According to DFT-r2SCAN, NaZr$_2$NS$_2$ (P$\bar{3}$m1) has a net magnetization of 0.00 μB/atom.

According to DFT-r2SCAN, Er$_2$Pd$_6$Be (Fm$\bar{3}$m) (remark: 4f moments left out) has a net magnetization of 0.00 μB/atom.

At the DFT-HSE06 level, Sr3PbO4 (Fmm2) shows a net magnetization of 0.00 μB/atom.

According to DFT-r2SCAN, CsNiCu$_5$AlGe$_2$ (P3m1) has a net magnetization of 0.00 μB/atom.

At the DFT-r2SCAN level, BaV2O6 (Pbcn) shows a net magnetization of 0.00 μB/atom.

According to r2SCAN+rVV10, potassium tetrathiovanadate(V) (Pnma) has a net magnetization of 0.00 μB/atom.

According to DFT-r2SCAN, Co$_{15}$IrPt$_{56}$ (Cm) has a net magnetization of 0.67 μB/atom.

At the r2SCAN+rVV10 level, In$_3$SbAs$_2$ (Cmc2$_1$) shows a net magnetization of 0.00 μB/atom.

According to r2SCAN+rVV10, RbGdIn8Ga2Te12 (C2) (remark: the magnetic order is undecided) has a net magnetization of 0.29 μB/atom.

At the DFT-r2SCAN level, Y2Ge2SCl (P4/nmm) shows a net magnetization of 0.00 μB/atom.

According to DFT-r2SCAN, Lu$_{15}$Ga$_5$Sn$_4$ (Cmcm) has a net magnetization of 0.00 μB/atom.

At the DFT-r2SCAN level, Na$_2$Ta$_5$N$_8$ (P2/c) shows a net magnetization of 0.00 μB/atom.

According to r2SCAN+U, Ca$_8$Ni$_{15}$SiO$_{24}$(O$_2$)$_8$ (Pm) (remark: the magnetic order is undecided) has a net magnetization of 0.00 μB/atom.

At the DFT-r2SCAN level, YAlTe (P-3m1) shows a net magnetization of 0.00 μB/atom.

At the r2SCANh level, LiBa3LaSi2N6 (Cc) shows a net magnetization of 0.00 μB/atom.

According to DFT-r2SCAN, Be$_2$GaGe$_2$N$_5$ (Cmc2$_1$) has a net magnetization of 0.00 μB/atom.

At the DFT-r2SCAN level, FePt$_4$Cd (P4/mmm) (remark: the magnetic order is undecided) shows a net magnetization of 0.68 μB/atom.

At the DFT-r2SCAN level, LiTi2CO2 (P63/mmc) shows a net magnetization of 0.00 μB/atom.

According to r2SCAN+rVV10, NiMnFeNbO$_6$ (R3) has a net magnetization of 0.20 μB/atom.

According to r2SCAN+rVV10, SnSi$_9$ (P$\bar{1}$) has a net magnetization of 0.00 μB/atom.

At the r2SCAN+U level, CrTi$_2$O$_5$ (P$\bar{1}$) shows a net magnetization of 0.00 μB/atom.

According to DFT-r2SCAN, Hf$_{16}$Ta$_2$CdGa$_4$C$_{12}$Bi$_4$ (P2/m) has a net magnetization of 0.00 μB/atom.

At the DFT-HSE06 level, AuZn$_{16}$Ge$_8$Si$_8$As$_{31}$ (P1) shows a net magnetization of 0.00 μB/atom.

At the DFT-PBEsol level, Cs2SnTe4 (Pnma) shows a net magnetization of 0.00 μB/atom.

According to DFT-r2SCAN, Co$_3$Ni$_4$Ga$_5$ (P3m1) has a net magnetization of 0.00 μB/atom.

According to r2SCAN+rVV10, BaGa$_2$Te$_2$Se$_2$ (Cccm) has a net magnetization of 0.00 μB/atom.

At the r2SCAN+rVV10 level, LaDyO$_2$Cl$_2$ (P4mm) (remark: 4f moments left out) shows a net magnetization of 0.00 μB/atom.

According to DFT-r2SCAN, Hf4Mo4C7N (P63mc) has a net magnetization of 0.00 μB/atom.

According to DFT-r2SCAN, Cs$_3$PbLa$_4$Ta$_5$O$_{21}$ (P1) has a net magnetization of 0.00 μB/atom.

At the DFT-r2SCAN level, Ni$_6$Pd$_5$Ge$_6$ (I4/mmm) shows a net magnetization of 0.00 μB/atom.

At the DFT-r2SCAN level, Ca3ZnSi2 (Pnma) shows a net magnetization of 0.00 μB/atom.

At the DFT-PBEsol level, Hf$_5$Ge$_3$B (P6$_3$/mcm) shows a net magnetization of 0.00 μB/atom.